DFT results

B diffusion along the Cu(111)/N-terminated WC-type TaN(0001) coincidence interface, 4:3 coincidence cell, rotation angle 30°, TaN strained by -0.6% and -0.6%; DFT (r2SCAN) (remark: this method missed its lab check; an idealized interface); energy of the substitutional B above the most stable state of B there 0.00 eV; energy of the interstitial B above the most stable state of B there 0.26 eV
B diffusion along the Σ13 (510)[001] symmetric tilt grain boundary in bcc W; DFT (PBEsol) (remark: the same calculation in r2SCAN missed its lab check); energy of the substitutional B above the most stable state of B there 2.56 eV; energy of the interstitial B above the most stable state of B there 0.00 eV